DFT results

Compound  Symmetry  Case  Functional  Remark  Result
Al3 Ru2  I4/mmm  osmium diffusing by the vacancy mechanism, occupying the Al lattice site, associated with a missing Al atom  DFT (r2SCAN)  not checked against measurements; an upper bound; activation energies built on it missed their lab check  migration barrier (within the (001) plane) 1.08 eV; upper bound on the migration barrier (in all three dimensions) 2.89 eV; top of the highest hop in which the guest moves (above the lowest guest-vacancy pair) 0.74 eV
Ru(0001) with 1 ML of H in fcc sites  -  N atom (in C12H31MoN4, which has no bond to the surface; bonded to C and Mo; one of 2 alike) of reacted Mo(NtBu)2(NMe2)2 (turned into C12H31MoN4 (with H from the slab, with no bond to the surface)), surface concentration Γ = 0.63 nm⁻²  r²SCAN on r²SCAN+rVV10 geometries  other products may be lower; a charge-transfer final state, so the main line may lie higher  Bader charge of N (with the core hole, counting its charge) -1.14 e; adsorbate's gain of Bader electrons with the core hole (which overstates the charge transfer) 0.83
amorphous In-Ga-Zn-O (In:Ga:Zn = 1:1:4)  -  Zn atom (with a share of the trapped electrons; neighbours O at 2.03, 2.03 and 2.10 Å; nearest metal Ga at 2.49 Å; 1.74 Å from the defect) at an O vacancy holding one H (charge -1; as H on metal; the missing O was bonded to 1 Ga and 2 Zn; nearest metals Ga at 1.6 Å, Zn at 1.7 Å, Zn at 2.3 Å, Zn at 3.1 Å and Zn at 3.2 Å)  HSE06 ΔSCF on r²SCAN geometries  not checked against measurements; a learned potential made the glass; metals trap two of the electrons, and in HSE06 such forms are almost never as stable as charge +1; without the cell's charged background, about 0.2 eV higher per unit of positive charge  core-level Zn 2p binding-energy shift (relative to its element's mean in the defect-free film) -0.05 eV
fluorinated hexagonal (wurtzite) ZnO(10-10) with a surface F density of 11.9 nm⁻²  -  C atom (in C5HF6O2; bonded to 3 F and C; one of 2 alike) of reacted hexafluoroacetylacetone (enol) (split into C5HF6O2 (on Zn) and H (on O)), surface concentration Γ = 0.75 nm⁻²  HSE06 ΔSCF on r²SCAN+rVV10 geometries  its lab check passed, but had no case like this; the surface is metastable, as it has a lower form; other products may be lower  core-level C 1s binding energy (from the vacuum level of the adsorbate-free surface, calibrated to one measured line) 298.75 eV
the product complex of the gas-phase protolysis NbHF4 + H2 → NbH2F3 + HF  -  singlet  r²SCAN-D4//ωB97X-D3(BJ)  not checked against measurements  enthalpy at 298 K relative to the separated reactants 146.3 kJ/mol
Sb2 Te3  -  primary Te recoil, tetradymite structure, 6 bonded Sb neighbours, 140-atom simulation cell, 0 K, lattice from r2SCAN+rVV10, PKA velocity along [0.09 0.91 -1 -0.23], misaligned 41° from the nearest bond direction, straight-line closest approach 0.9 Å to the Te atom 4.3 Å downstream, single MD trajectory after a 17.2 eV recoil  r²SCAN molecular dynamics  -  kinetic energy of the struck atom (at 80.01 fs) 2.45 eV; kinetic energy of the struck atom (at 119.78 fs) 0.25 eV; kinetic energy of the struck atom (at 180.48 fs) 0.53 eV; kinetic energy of the struck atom (at 262.98 fs) 1.25 eV; kinetic energy of the struck atom (at 397.98 fs) 0.19 eV; kinetic energy of the struck atom (at 592.98 fs) 0.18 eV
pristine (10-10) facet of β-phase Si3N4  -  N atom (in C6H6N; bonded to H and C, and to Si of the surface) of reacted aniline (split into C6H6N (on Si) and H (on N)), surface concentration Γ = 0.76 nm⁻²  HSE06 ΔSCF on r²SCAN+rVV10 geometries  its lab check passed, but had no case like this; other products may be lower  core-level N 1s binding energy (from the vacuum level of the adsorbate-free surface, calibrated to one measured line) 405.11 eV; core-level N 1s binding-energy shift (relative to the substrate's own line) 1.52 eV
dissociation of adsorbed RhCl2 into adsorbed RhCl and Cl on Al/Rh-terminated RhAl(110) with 4.9 preadsorbed I atoms per nm²  -  1.01 nm² of surface per periodic cell  harmonic transition-state theory on rev-vdW-DF2  this method missed its lab check on clean surfaces' barriers; the saddle has no imaginary mode on a rigid slab  log10 of the forward rate constant in s⁻¹ (200 °C) 10.2; log10 of the forward rate constant in s⁻¹ (300 °C) 10.7; log10 of the forward rate constant in s⁻¹ (400 °C) 11.0; log10 of the backward rate constant in s⁻¹ (300 °C, per site at unit coverages) 6.3
TaSi2  P6222  Cr migration by the interstitial mechanism  optB86b-vdW on r²SCAN geometries  not checked against measurements; a lower path may be missing  migration barrier (along [001]) 1.83 eV; migration barrier (in all three dimensions) 2.20 eV; solution energy at the highest saddle (against bulk Cr) 4.61 eV
o-HfO2  Pca21  vacancy–silicon complex (V_{Hf}–Si_{Hf}), charge -4, C1 symmetry, local vibrational mode: the 2nd highest of 3, mainly a stretch of O-Si  PBEsol at r²SCAN's lattice  its lab check passed, but had no case like this  harmonic wavenumber 842 cm-1
Ti-site Ge in amorphous TiSi  -  mean across local environments, one per site  PBEsol on r²SCAN geometries  not checked against measurements; a learned potential made the glass; some hops differ from the host atom's; sites were chosen for an easy hop of the host's atom  binding energy to a neighbouring Ti vacancy (positive if they attract) -0.45 eV
rutile TiO2  -  osmium-for-titanium substitution, M_tot = 0 μ_B at q = +4, M_tot = 1 μ_B at q = +3  DFT (r2SCAN)  an unsure charge correction; depends on the cell's size  mass-weighted displacement ΔQ between the charge states (+4/+3) 1.16 amu^½ Å; largest displacement of an atom between the charge states (+4/+3) 0.08 Å
a 5-atom Al cluster on bare TaC(100)  -  lowest heaped or upright form  r²SCAN+rVV10  -  shortest Al-Al distance within the cluster 2.64 Å; shortest distance to a surface C atom 2.02 Å; net Bader charge on the cluster 2.51 e; net Hirshfeld spin moment on the cluster 0.0 μB; adhesion energy against the free cluster frozen in this shape (positive if bound) 9.63 eV
beta-Ga2O3  -  hydrogen–iron complex (H_{i}–Fe_{Ga}), charge 0, spin 2, on the Ga site with 6 O at a mean 2.00 Å, about C1 symmetry, nucleus: O with 3 Ga at 1.84 to 2.03 Å and 1 Fe at 2.17 Å, 2.17 Å from the atom with the most spin  r²SCAN on HSE06 geometries  in a test radical the isotropic part was over 25% off the all-electron value  isotropic ¹⁷O hyperfine coupling a -11.8 MHz; axial ¹⁷O hyperfine coupling b (A∥ = a + 2b) -2.25 MHz
Ge  -  vacancy–antimony complex (V_{Ge}–Sb_{Ge}), at the measured lattice, charge -2, spin 1/2, about Cs symmetry, nucleus: Ge with 4 Ge at 2.45 to 2.46 Å, 4.3 Å from the atom with the most spin, mean of 2 alike  PBEsol on HSE06 geometries  probably depends on the cell's size; the isotropic part lacks core polarization  isotropic ⁷³Ge hyperfine coupling a -3.47 MHz; axial ⁷³Ge hyperfine coupling b (A∥ = a + 2b) -0.94 MHz
Mo  Im-3m  Ar substituting for Mo at a ⟨100⟩ edge dislocation, b = ⟨100⟩, line direction ⟨011⟩, slip plane (011), defect spacing of 8.9 Å along the line  DFT-PBEsol  -  distance from Ar to its nearest atom (in the bulk) 2.73 Å; Löwdin charge of Ar (in the bulk) 0.43 e